Calculated properties

According to DFT (r2SCAN), Mg-doped GaN (P63mc, 2.78% of Ga sites substituted, 1.2×10²¹ cm⁻³) (periodic dopant array, charge state q = 0, cell fixed to the undoped r2SCAN lattice, local symmetry 3m) (remark: not checked against measurements) has a mean nearest-neighbor distance of Mg of 2.028 Å, a shortest nearest-neighbor distance of Mg of 2.026 Å, a longest nearest-neighbor distance of Mg of 2.033 Å, a displacement of Mg from the lattice site of 0.01 Å and a mean nearest-neighbor distance of the replaced atom in the undoped host of 1.948 Å. According to DFT (r2SCAN), Mg-doped ZnO (P63mc, 6.25% of Zn sites substituted, 2.6×10²¹ cm⁻³) (periodic dopant array, charge state q = 0, cell fixed to the undoped r2SCAN lattice, local symmetry 3m) (remark: not checked against measurements) has a mean nearest-neighbor distance of Mg of 1.958 Å, a shortest nearest-neighbor distance of Mg of 1.956 Å, a longest nearest-neighbor distance of Mg of 1.964 Å, a displacement of Mg from the lattice site of 0.01 Å and a mean nearest-neighbor distance of the replaced atom in the undoped host of 1.973 Å. According to DFT (r2SCAN), bulk GaAs (F-43m) in which Mg substitutes for 6.25% of the Ga (N_Mg = 1.4×10²¹ cm⁻³) (periodic dopant array, charge state q = 0, cell fixed to the undoped r2SCAN lattice, local symmetry -43m) (remark: not checked against measurements) has a mean nearest-neighbor distance of Mg of 2.537 Å, a displacement of Mg from the lattice site of 0.00 Å and a mean nearest-neighbor distance of the replaced atom in the undoped host of 2.454 Å.